## FePtNi₆ [Fm3̄m]
MACE-MPA-0 (machine-learned potential) results
longitudinal speed of sound in a polycrystal: 5.674 km/s
transverse speed of sound in a polycrystal: 2.991 km/s
elastic Debye temperature: 437.6 K

## RuNiGe₂ [Pmn2₁], -1% biaxial strain parallel to (010)
GGA-PBEsol results
energy relative to the unstrained cell: 1.965 meV/atom
mean in-plane stress, positive in tension: -2.088 GPa

## RhCu [P6̄m2], -1% biaxial strain parallel to (0001)
revPBE results
density of states within about 0.2 eV of the Fermi level: 1.295 states/eV per atom
mean Fermi velocity: 2.843 10⁵ m/s
spin polarisation near the Fermi level: -10.82 %

## GaN, -3% biaxial strain parallel to (112̄0)
PBE+D3(BJ) results
energy relative to the unstrained cell: 24.94 meV/atom
mean in-plane stress, positive in tension: -11.32 GPa